formula & symmetry & case & theory & strain energy per atom [meV/atom] & mean in-plane stress σ$_{∥}$ (positive = tensile) [GPa] \\
\hline
rhombohedral B$_{2}$O$_{6}$PtSr & R-3, No. 148 & under biaxial strain of +1% in the (11-20) plane & PET-MAD-S 1.6 (machine-learned potential) & 1.424 & 1.919 \\
tetragonal RbKLi$_{2}$Se$_{2}$ (rubidium potassium lithium selenide) & P4mm, No. 99 & under biaxial strain of -3% in the (110) plane & MS1 & 9.390 & -1.952 \\